Formula  Space group  System  Functional  Remark  Result
NiPtPd8Bi2 intermetallic  C2/m, monoclinic  external pressure of 3 GPa  r2SCAN meta-GGA  -  volume per atom 16 Å³/atom
Ti3MoCu2 intermetallic  P4/mmm, tetragonal  -  HSE06 hybrid DFT  doubtful: it includes the strain energy of another functional's geometry  formation energy from the elements 0.0 eV per atom
Ca3Ru2Au intermetallic  P4/mmm, tetragonal  -  MACE-MPA-0 (machine-learned potential)  -  formation energy from the elements 0.1 eV per atom
Th2NPO  P3m1, trigonal  -  r2SCAN meta-GGA  -  formation energy from the elements -2.6 eV per atom
Mn2FeGa  P4/mmm  -  r2SCAN meta-GGA  doubtful: it relaxed to a cell whose proportions differ from the given one's by over 8%  softest optical mode frequency at q = 0 (negative if unstable) 178.6 1/cm
magnesium hafnium zirconium nitride Mg2HfZrN4  P2/m, monoclinic  under biaxial strain of +1.2% in the (010) plane  r2SCAN meta-GGA  -  maximum distance from Zr to its first-shell neighbors 2.237 angstrom; strain component in the direction normal to (010) -0.416 %
Zr3PtSe8  P-3m1  -  HSE06+D3(BJ)  -  softest optical mode frequency at q = 0 (negative if unstable) 23.76 1/cm
lutetium indium tungsten oxide LuInW2O8  P-3m1, trigonal  constrained to the ScInW2O8 lattice  HSE06+BSE  doubtful  binding energy of the lowest Q = 0 exciton 1.086 eV; E_X (lowest bright state) 4.002 eV; refractive index at 589 nm including excitonic effects 2.046
YSc2Rh3  P4/mmm  -  WC  doubtful  mean density of states in a window of roughly ±0.2 eV centred on E_F 0.362 states/eV per atom
CaInGaTe2S2  P1, triclinic  -  DFT (PBEsol)  -  electron effective mass 0.28 m_e
2H-barium nickelate  P63/mmc, hexagonal  -3% axial strain in the [0001] direction  r2SCAN meta-GGA  -  softest optical mode frequency at q = 0 (negative if unstable) 60.88 1/cm
Ga4B2As3Sb3  P3m1, trigonal  under biaxial strain of +1.5% in the (0001) plane  B1WC  -  strain energy per atom 4.267 meV per atom; average in-plane stress (tensile positive) 2.111 GPa